Simulation summary

With r²SCAN, we obtain for CuPdSe (space group C2/m, monoclinic) a small-sphere absorption in water over the 400–700 nm range of 18 μm²/μm³ and a small-sphere absorption in water over the 700–1350 nm range of 8.5 μm²/μm³.
Calculations on Ti4Zn5 (space group I4/mmm) with r²SCAN yield a n(Ti 3d) per atom summed over filled states of 3.2, a titanium 3d band centre (filled states only, Fermi level at zero) of -1.24 eV, a n(Zn 3d) per atom summed over filled states of 9.9 and a zinc 3d band centre (filled states only, Fermi level at zero) of -7.28 eV.
Calculations on Sc2Rh2In3 (space group C2/m) with r²SCAN yield an imaginary part of the interband dielectric function at 0.5 eV of 49, an imaginary part of the interband dielectric function at 0.75 eV of 41, an imaginary part of the interband dielectric function at 1 eV of 31, an imaginary part of the interband dielectric function at 1.25 eV of 25, an imaginary part of the interband dielectric function at 1.5 eV of 19 and an imaginary part of the interband dielectric function at 2 eV of 15.
Calculations on BaNiRhGe2 (space group I-4m2) with r²SCAN yield a hyperbolic bandwidth of 0.00 eV and a mean interband ε″ (800–2500 nm) of 25.
With r²SCAN, we obtain for Co2CuNi3 (space group P4/mmm, tetragonal) a small-sphere absorption in water over the 400–700 nm range of 14 μm²/μm³ and a small-sphere absorption in water over the 700–1350 nm range of 3.5 μm²/μm³.
With r²SCAN, we obtain for Ag4Cu (space group C2/m, monoclinic) a reflectivity for light of wavelength 450 nm of 69 %, a reflectivity for light of wavelength 550 nm of 87 %, a reflectivity for light of wavelength 633 nm of 94 % and a reflectivity for light of wavelength 650 nm of 95 %.
Calculations on Cr2FeFrO8 (space group P-3, trigonal) with HSE06 yield a max. abs. magnetic moment per Fe atom (within atomic spheres) of 4.04 μB.
Calculations on Ba2LaNbO6 (space group R-3) with r²SCAN yield an in-plane (ab) hole effective mass of 2.7 m_0 and a hole effective mass along the c axis of 3.8 m_0.
With r2SCAN+U+rVV10 shifted to the HSE06 gap, we obtain for Cl6HfNi (space group P-31c, trigonal) a lowest photon energy with direct absorption coefficient α_dir ≥ 1 μm⁻¹ of 4.60 eV, a calculated absorption onset energy minus bandgap of 0.04 eV, a lowest photon energy with direct absorption coefficient α_dir ≥ 10 μm⁻¹ of 4.85 eV, an α_dir(589 nm) of 0.00 per μm and an ideal solar cell efficiency for a 0.5 μm thick absorber with direct absorption only of 0.0 %.
Calculations on AgCs2I6Pu (space group C2/m, monoclinic) with r2SCAN+rVV10 yield an electron m* (∥ a) of 9.2 m_0 and an effective mass of electrons along the crystallographic b axis of 12 m_0.
Calculations on BiHg3Li4 (space group I4/mmm, tetragonal) with r²SCAN yield a main component Vzz of the EFG tensor at Li of 0.04 ×10²¹ V/m², a main component Vzz of the EFG tensor at Bi of 12.4 ×10²¹ V/m², a Bi quadrupolar asymmetry parameter ηQ of 0.00, an absolute value of the nuclear quadrupole coupling constant of bismuth of 126 MHz and a highest zero-field quadrupole resonance frequency of the Bi nuclei of 21.0 MHz.
Calculations on K2NiVSe4 (space group Fddd) with r2SCAN+rVV10 shifted to the HSE06 gap yield a long-wavelength refractive index of 2.59, a high-frequency dielectric constant ε∞ of 6.70, an index of refraction at 589 nm of 2.54, a zero-frequency electronic birefringence Δn(0) of 0.321, a birefringence value (Δn) at λ = 589 nm of 0.212 and a lowest photon energy with direct absorption coefficient α_dir ≥ 1 μm⁻¹ of 1.83 eV.
Calculations on BiAlS2 (space group P3m1) with r2SCAN+rVV10 yield a ⟨q_Bader⟩(Bi) of 0.51 e, a ⟨q_Bader⟩(Al) of 2.37 e and a ⟨q_Bader⟩(S) of -1.44 e.
Calculations on BiSn2Sr5 (space group I4/mcm, tetragonal) with r²SCAN yield an incompressibility of 30 GPa.
With r²SCAN, we obtain for Al8MgSr3 (space group R3m, rhombohedral) a reflectance dip wavelength of 420 nm and a reflectance at the dip of 61 %.
With r2SCAN + SOC, we obtain for Ba4Ga2S5Te2 (space group P4/mbm, tetragonal) a spin-orbit-induced spin splitting in the valence band of 0.00 meV, a spin-splitting coefficient αVB of 0.00 eV Å, a spin splitting of the conduction band of 0.00 meV and a spin-splitting strength α in the conduction band of 0.00 eV Å.
Calculations on AlCa3Zn8 (space group R3m, rhombohedral) with r²SCAN yield a formation enthalpy of -0.20 eV per atom.
With r2SCAN+rVV10 shifted to the HSE06 gap, we obtain for Cs2GeO2S (space group C2/m, monoclinic) a n (E ∥ b, λ = 589 nm) of 1.75, a refractive index at 589 nm for light polarized nearly perpendicular to the ab plane of 1.80 and a refractive index at 589 nm in a direction 8° from the a axis of 1.90.
With HSE06, we obtain for F9O3Ti4 (space group C2, monoclinic) a calculated energy band gap of 0.88 eV.
Calculations on Ga7GeSr2 (space group P-4m2, tetragonal) with r²SCAN yield a dNN(Ga–Ga) of 2.51 angstrom, a shortest Ga–Ge bond length of 2.63 angstrom and a shortest Sr–Ga bond length of 3.42 angstrom.
With r²SCAN, we obtain for Ho3InS6 (space group Pnnm, orthorhombic) a shortest In–S bond length of 2.45 angstrom and a shortest Ho–S bond length of 2.71 angstrom.
Calculations on orthorhombic perovskite praseodymium indate with r²SCAN yield a formation enthalpy of -2.73 eV per atom.
Calculations on CuK4O7Si2 (space group P-1, triclinic) with r2SCAN+U yield an E_hull of 10 meV atom⁻¹ and a crystallographic density Dx of 2.76 g/cc.
With r2SCAN+U, we obtain for F6KMn (space group P-1, triclinic) an on-site magnetic moment m_Mn of 1.89 μB.